Within HSE06-D3//r²SCAN+rVV10, Si₂H₆ adsorbed on aminated monoclinic HfO₂(001), with 3.8 bridging NH₂ and 3.8 bridging OH per nm² (undissociated, 0.95 molecules/nm²) (remark: not checked against measurements; the surface is metastable, as it has a lower form) is found to have a ΔE_ads (negative means binding) of -0.64 eV.
Within HSE06 at r²SCAN's lattice, the germanium–oxygen complex (Ge_{C}–O_{C}) in carbon (space group Fd3̄m) (charge -2, Cs symmetry, local vibrational mode: the only one found about its light atoms, mainly a stretch of C-O) is found to have a harmonic vibrational frequency of 1736 cm-1.